First-principles data

PET-OMat-S (machine-learned potential) gives C2CsS6Sc [R-3] an enthalpy of formation of -0.47 eV atom⁻¹.
PET-MAD-S 1.6+D3(BJ) (machine-learned potential) gives In5N2P3 [R3m] (remark: without LO-TO splitting) a highest phonon wavenumber at q = 0 (without LO–TO splitting) of 548 cm^-1.
DFT-r2SCAN predicts that RhSbSe [P213] has a unit-cell edge length a of 6.224 angstrom, a theoretical density of 8.366 g cm⁻³ and an average distance from each atom to its closest neighbor of 2.579 angstrom. In experiments on it, a = 6.176 Å (pyrite type, 298 K, ordered) and the density is 8.56 g/cm³ (pyrite type, 298 K, ordered, X-ray density).
r²SCAN+SOC predicts that Ga2Ge3La4Si3 [C2] (remark: doubtful: it includes the strain energy of another functional's geometry) has an enthalpy of formation of -0.78 eV atom⁻¹.